{"compound": "Mo3GeSi2", "space_group": "P4/mmm, #123", "system": "using the Ru3GeSi2 cell parameters", "method": "LDA (VWN)", "density of states N(E) averaged over approximately E_F ± 0.2 eV [states/eV per atom]": 0.941}
{"compound": "CaCdCu4O6", "space_group": "Pmm2", "method": "HSE12s", "computed E_gap [eV]": 0.00}
{"compound": "AlB3P2Sb2", "space_group": "Cmm2, #35", "method": "GGA-PBEsol", "remark": "without LO-TO splitting", "highest optical phonon frequency at Γ [cm^-1]": 619}
{"compound": "BaCdPt2In", "space_group": "F222, #22", "method": "SevenNet-0 (machine-learned potential)", "ω_max(Γ) of the simulation cell [cm^-1]": 146.5}
{"compound": "Cd4S3Te", "space_group": "Pm", "method": "GGA-PBEsol", "V/N [Å^3/atom]": 26.8}
{"compound": "Au2HgSiSSe3", "space_group": "Cm, #8", "system": "using the Ag2HgSiSSe3 cell parameters", "method": "DD-RSH-CAM", "computed E_gap [eV]": 1.24}
{"compound": "Ga4BP5", "space_group": "R3m", "method": "MS1", "heat of formation [eV atom⁻¹]": -0.29}
{"compound": "Ba2AlNbO6", "space_group": "Fm-3m, #225", "method": "GGA-PBEsol", "remark": "doubtful", "hole eff. mass (directional harmonic avg.) [mₑ]": 1.200}